Computed values

Cu2ScGaO4 [P-3m1], Co on Sc's site by r²SCAN with HSE06 band edges → number of unpaired spins in charge state 0 0.00, number of unpaired spins in charge state -1 3
ordered Cd₀.₅Zn₀.₅Te [Cm], indium at the cadmium position, 2a (0, 0, 0) by r²SCAN+rVV10 with HSE06 band edges → number of unpaired spins in charge state +1 0.00, number of unpaired spins in charge state 0 1, number of unpaired spins in charge state -1 0.00
magnesium chromate (MgCrO₄) [Cmcm], hydrogen at an interstitial site by r²SCAN with HSE06 band edges → number of unpaired spins in charge state +1 0.00, number of unpaired spins in charge state 0 1
HLiO₃PTl [C2], lithium-site vacancy by r²SCAN+rVV10 with HSE06 band edges (remark: further charges may be stable) → number of unpaired spins in charge state 0 1, number of unpaired spins in charge state -1 0.00, number of unpaired spins in charge state -2 1
Cu₄P₈Si [I4₁/a], germanium at the phosphorus position, 16f (0.15, 0.48, 0.1) by r²SCAN with HSE06 band edges → number of unpaired spins in charge state 0 1, number of unpaired spins in charge state -1 0.00
BiB2O4F [P32], S on F's site by r²SCAN with HSE06 band edges → number of unpaired spins in charge state +2 1, number of unpaired spins in charge state +1 0.00, number of unpaired spins in charge state 0 1, number of unpaired spins in charge state -1 0.00
BiO₆ScSr₂ [P2₁/c], europium at the strontium position by r²SCAN with HSE06 band edges → number of unpaired spins in charge state +1 6, number of unpaired spins in charge state 0 7, number of unpaired spins in charge state -2 7, number of unpaired spins in charge state -3 8
scheelite-type F₄SrZn, lithium at the strontium position by r²SCAN with HSE06 band edges → number of unpaired spins in charge state +1 0.00, number of unpaired spins in charge state 0 1, number of unpaired spins in charge state -1 0.00
InS₆Sc₃ [R3], sulfur self-interstitial by r²SCAN with HSE06 band edges (remark: further charges may be stable) → number of unpaired spins in charge state +4 0.00, number of unpaired spins in charge state +3 1, number of unpaired spins in charge state +2 0.00, number of unpaired spins in charge state 0 0.00, number of unpaired spins in charge state -2 0.00
AlF₆Y [Fm3̄m], silicon at the aluminum position by r²SCAN with HSE06 band edges → number of unpaired spins in charge state +1 0.00, number of unpaired spins in charge state 0 1, number of unpaired spins in charge state -1 0.00
ordered Cd₀.₂₅Zn₀.₇₅Se [P4̄m2], cadmium-site vacancy by r²SCAN+rVV10 with HSE06 band edges → number of unpaired spins in charge state +2 0.00, number of unpaired spins in charge state -1 1, number of unpaired spins in charge state -2 0.00
BaMgTe₂ [Pnma], lithium at the magnesium position by r²SCAN+rVV10 with HSE06 band edges (remark: further charges may be stable) → number of unpaired spins in charge state 0 1, number of unpaired spins in charge state -1 0.00
ordered MgSe₀.₅S₀.₅ [P3m1], magnesium-site vacancy, 1a (0, 0, 0) by r²SCAN with HSE06 band edges → number of unpaired spins in charge state -1 1, number of unpaired spins in charge state -2 0.00
tricalcium diborate (Ca₃(BO₃)₂) [R3̄c], germanium at the boron position by r²SCAN with HSE06 band edges (remark: further charges may be stable) → number of unpaired spins in charge state +1 0.00, number of unpaired spins in charge state 0 1, number of unpaired spins in charge state -1 0.00
delafossite CuO₂Rh, cobalt at the rhodium position by r²SCAN with HSE06 band edges → number of unpaired spins in charge state 0 0.00, number of unpaired spins in charge state -1 3
platinum tetrafluoride (PtF₄) [Fdd2], hydrogen at an interstitial site by r²SCAN with HSE06 band edges → number of unpaired spins in charge state +1 0.00, number of unpaired spins in charge state 0 1
ordered ZnSiAs₀.₅P₁.₅ [C2], zinc-site vacancy by r²SCAN with HSE06 band edges (remark: further charges may be stable) → number of unpaired spins in charge state +2 0.00, number of unpaired spins in charge state -1 1, number of unpaired spins in charge state -2 0.00
indium vanadate-III, tin at the indium position by r²SCAN with HSE06 band edges → number of unpaired spins in charge state +1 0.00, number of unpaired spins in charge state 0 1, number of unpaired spins in charge state -1 0.00
GeHg₂O₄ [Fddd], mercury-site vacancy by r²SCAN+rVV10 with HSE06 band edges (remark: further charges may be stable) → number of unpaired spins in charge state 0 0.00, number of unpaired spins in charge state -1 1, number of unpaired spins in charge state -2 0.00
delafossite silver indium oxide [R3̄m], nickel at the indium position by r²SCAN with HSE06 band edges → number of unpaired spins in charge state +1 0.00, number of unpaired spins in charge state 0 1, number of unpaired spins in charge state -1 2
delafossite silver aluminum oxide [R3̄m], carbon at the oxygen position by r²SCAN with HSE06 band edges → number of unpaired spins in charge state +1 3, number of unpaired spins in charge state 0 2, number of unpaired spins in charge state -1 1
chalcopyrite zinc tin phosphide [I4̄2d], phosphorus-site vacancy by r²SCAN with HSE06 band edges → number of unpaired spins in charge state +1 0.00, number of unpaired spins in charge state 0 1, number of unpaired spins in charge state -1 0.00
olivine-type Ca₂Se₄Si, selenium on the silicon site by r²SCAN+rVV10 with HSE06 band edges (remark: further charges may be stable) → number of unpaired spins in charge state +2 0.00, number of unpaired spins in charge state 0 0.00, number of unpaired spins in charge state -1 1, number of unpaired spins in charge state -2 0.00
orthorhombic perovskite lanthanum gallate, lanthanum self-interstitial by r²SCAN with HSE06 band edges (remark: further charges may be stable) → number of unpaired spins in charge state +3 0.00, number of unpaired spins in charge state +2 1, number of unpaired spins in charge state 0 1, number of unpaired spins in charge state -1 0.00